DFT results

compound; system; method; remark; ionisation energy change ΔIE from the bare film (bulk band-edge reference, two-face average) [eV]
Pca2_1 ZrO2 (011) slab in vacuum (6 cation layers); polar axis [001], coverage of 3 H2O per 38 Å² on each face, with 1 H⁺ per 38 Å² shifted from the positive face to the negative face; one-shot HSE06 on r2SCAN+rVV10 orbitals and geometries; "not checked against measurements; the bare film is only metastable; some molecules are loosely bound and turn easily; sensitive to the arrangement of H"; -0.03
Pca2_1 HfO2 (011) slab in vacuum (8 cation layers); ε_biaxial = -1.5%, 1 OH⁻(ads) on P+ and 1 H⁺(ads) on P− per cell of area 36 Å², polar axis ∥ [001]; one-shot HSE06 on r2SCAN+rVV10 orbitals and geometries; "not checked against measurements; the bare film is only metastable; sensitive to the arrangement of H"; 0.09